DFT results

single Pt adatom on suspended graphene with one C vacancy, biaxially stretched by 6%
functional: rev-vdW-DF2 on r2SCAN+rVV10 geometries
remark: the same calculation in r2SCAN+rVV10 missed its lab check
binding energy (at its deepest site, against the free atom, positive if bound): 8.88 eV
energy relative to the free atom (at the transition state for passing through): -7.87 eV
energy relative to an adatom on the pristine sheet (at its deepest site): -6.57 eV
energy relative to an adatom on the pristine sheet (at the transition state for passing through): -5.55 eV

free-standing monolayer h-BN with a four-atom hole (one N and its three neighbours) whose 6 rim atoms each carry one H, plus one adsorbed Ta atom
functional: RPBE on r2SCAN+rVV10 geometries
remark: the same calculation in r2SCAN+rVV10 missed its lab check; a lower state that displaces an atom of the sheet isn't counted
binding energy (at its deepest site, against the free atom, positive if bound): 0.33 eV
energy relative to an adatom on the pristine sheet (at its deepest site): -0.23 eV

Cu in Fm-3m, Si-Si pair (Si on Cu's site), 108-site supercell, 3.66 Å apart, on lattice sites 3.57 Å apart, sharing 4 host neighbours
functional: PBEsol on rescaled r2SCAN geometries
remark: the same calculation in r2SCAN missed its lab check on indium's pairs in Cu and Ag; may not be converged with the k-mesh
binding energy (positive if they attract): -0.035 eV

cubic Al in Fm-3m, #225, pair of H atoms occupying interstitial sites, cell with 108 lattice sites, solute–solute distance 2.79 Å, 1 bridging host atom, both H atoms 4-fold coordinated to Al
functional: PBEsol on rescaled r2SCAN geometries
remark: not checked against measurements; takes r2SCAN's k-mesh correction, which is too large for this functional
binding energy (positive if they attract): -0.029 eV

Pd on free-standing 1L h-BN with a V_B under +4% biaxial strain (tensile)
functional: HSE06+rVV10 on r2SCAN+rVV10 geometries
remark: the same calculation in r2SCAN+rVV10 missed its lab check
binding energy (at its deepest site, against the free atom, positive if bound): 5.62 eV
energy relative to the free atom (at the transition state for passing through): -4.64 eV
energy relative to an adatom on the pristine sheet (at its deepest site): -4.44 eV
energy relative to an adatom on the pristine sheet (at the transition state for passing through): -3.46 eV

one Re atom on free-standing graphene with a six-atom hole (one ring) whose 6 rim atoms each carry one H
functional: rev-vdW-DF2 on r2SCAN+rVV10 geometries
remark: the same calculation in r2SCAN+rVV10 missed its lab check; a second code binds it more weakly; a lower state that displaces an atom of the sheet isn't counted
binding energy (at its deepest site, against the free atom, positive if bound): 0.55 eV

single Ti atom on free-standing 1L 1H-MoS2 with one S vacancy in the upper face at ε = +6% (biaxial tension)
functional: HSE06+rVV10 on r2SCAN+rVV10 geometries
remark: the same calculation in r2SCAN+rVV10 missed its lab check
binding energy (at its deepest site, against the free atom, positive if bound): 5.16 eV
energy relative to the free atom (at the transition state for passing through): -4.57 eV
energy relative to an adatom on the pristine sheet (at its deepest site): -1.42 eV
energy relative to an adatom on the pristine sheet (at the transition state for passing through): -0.83 eV

single Zn atom on free-standing graphene with an O-doped divacancy (4 rim C atoms replaced by O)
functional: rev-vdW-DF2 on r2SCAN+rVV10 geometries
remark: the same calculation in r2SCAN+rVV10 missed its lab check
binding energy (at its deepest site, against the free atom, positive if bound): 0.13 eV
energy relative to the free atom (at the transition state for passing through): 3.08 eV
energy relative to an adatom on the pristine sheet (at its deepest site): 0.00 eV
energy relative to an adatom on the pristine sheet (at the transition state for passing through): 3.20 eV